Ca2LaRh [Cmcm], (110) surface, 11.2 Å film by r²SCAN => ⟨dNN⟩ 2.742 Å, film thickness (nucleus to nucleus) 10.55 Å, minimum atomic pair distance r_min 2.361 Å
HfAuCuIn (110) [F-43m], 4.6 Å slab by r²SCAN => ⟨dNN⟩ 2.732 Å, film thickness (nucleus to nucleus) 2.862 Å, minimum atomic pair distance r_min 2.627 Å
Co4Pd [R-3m], (11-20) surface, 7.6 Å film by r²SCAN => ⟨dNN⟩ 2.379 Å, film thickness (nucleus to nucleus) 6.984 Å, minimum atomic pair distance r_min 2.294 Å
BaPdAg2 [R-3m], (11-20) surface, 6.9 Å film by r²SCAN => ⟨dNN⟩ 2.851 Å, film thickness (nucleus to nucleus) 4.821 Å, minimum atomic pair distance r_min 2.693 Å